Computed values

r²SCAN predicts that an extra Br atom in amorphous Ta2N (mean over cells) (remark: not checked against measurements; a cell of the glass isn't fully settled; a most stable site has a host atom moved to another place, and a lower one may have been missed; a site's energy may be too low, if the glass itself settled; a learned potential made the glass) has a ZPE correction to the solution energy at the lowest-energy site, relative to gaseous Br<sub>2</sub> of 0.02 eV.